CHOH on Cp-precovered Mo(110) (2.3 Cp/nm²), periodic surface cell of 1.75 square nanometres by optB88-vdW//rev-vdW-DF2 (remark: the same calculation in rev-vdW-DF2 missed its lab check on clean surfaces; an adsorbed state may be short-lived; the clean surface's cell may differ in width) → ΔE_ads relative to the clean surface (positive = weaker adsorption) -0.04 eV
HI* on I-precovered Ru(0001), 5.9 I nm⁻², periodic surface cell of 1.02 square nanometres by rev-vdW-DF2 (remark: this method missed its lab check on clean surfaces; an adsorbed state may be short-lived) → ΔE_ads relative to the clean surface (positive = weaker adsorption) 0.04 eV